| Formula | Space group | Method | Calculated least direct gap [eV] |
|---|---|---|---|
| WO(P₂O₇) | C2/m, No. 12 | DFT-HSE06 | 3.62 |